Calculated properties

* monoclinic HfO2, V_{O}–H_{i} center: DFT (r2SCAN) (1-/2-) defect level above the top of the valence band 4.58 eV